First-principles data

Within rev-vdW-DF2//r2SCAN+rVV10, the etch reaction Co(s) + 4 PF3(g) → Co(PF3)4(g) of bulk Co (P63/mmc) (remark: only r2SCAN+rVV10 has a lab check's verdict; a structure isn't fully relaxed) is found to have an overall reaction energy per atom removed of -1.17 eV.
The etch reaction MnCl2(s) + PMe3(g) → MnCl2(PMe3)(g) of MnCl2(s) (R-3m) was studied in rev-vdW-DF2//r2SCAN+rVV10 (remark: only r2SCAN+rVV10 has a lab check's verdict), where its overall reaction energy per atom removed equals 0.84 eV.
The reaction Hf* + 4 F* + NH3(g) → Hf vacancy + HfF4(NH3)(g) at a top Hf atom (originally bonded to 6 F) on HfF4(100) slab (lateral cell area of 1.52 nm²) was studied in rev-vdW-DF2//r2SCAN+rVV10 (remark: not checked against measurements), where its overall reaction energy per atom removed equals 1.70 eV.
The etch reaction NiCl2(s) + dmpe(g) → NiCl2(dmpe)(g) (dmpe = 1,2-bis(dimethylphosphino)ethane) of NiCl2(s) (R-3m) was studied in HSE06-D3(BJ)//r2SCAN+rVV10 (remark: only r2SCAN+rVV10 has a lab check's verdict; another spin state is close in energy), where its overall reaction energy per atom removed equals -0.10 eV.
The reaction Zr* + 4 F* + C2H6(g) → Zr vacancy + ZrF3(C2H5)(g) + HF(g) at a top Zr atom (originally bonded to already come out onto the surface, 6.4 Å from its site, and has 6 F) on fluorinated monoclinic ZrO2(-111), with 18.0 F per nm² (in a rebuilt form of the surface, 1.33 nm² cell) was studied in RPBE//r2SCAN+rVV10 (remark: r2SCAN+rVV10 missed its lab check on which materials etch; the surface has many rebuilt forms, and lower ones may exist; the surface is metastable, as it has a lower form), where its overall reaction energy per atom removed equals 3.32 eV.
Within HSE06-D3(BJ)//r2SCAN+rVV10, the etch reaction GaF3(s) + 3 HCOOH(g) → Ga(HCOO)3(g) + 3 HF(g) of GaF3(s) (R-3c) (remark: only r2SCAN+rVV10 has a lab check's verdict) is found to have an overall reaction energy per atom removed of 1.94 eV.
The reaction Hf* + 4 F* + 3 HCl(g) → Hf vacancy + HfFCl3(g) + 3 HF(g) at a top Hf atom (originally bonded to 6 F) on non-crystalline HfOF2 (lateral cell area of 1.39 nm²) was studied in r2SCAN+rVV10 (remark: this method missed its lab check on which materials etch; one site of one small amorphous model), where its overall reaction energy per atom removed equals 3.51 eV.
The reaction Al* + 3 F* + 3 SiBr4(g) → Al vacancy + AlBr3(g) + 3 SiFBr3(g) at a top Al atom (originally bonded to 2 O and 2 F) on amorphous Al2O3 with 7.2 F per nm² (1.11 nm² cell) was studied in r2SCAN+rVV10 (remark: this method missed its lab check on which materials etch; one patch of a glass that a learned potential made; the surface is metastable, as it has a lower form), where its overall reaction energy per atom removed equals 2.34 eV.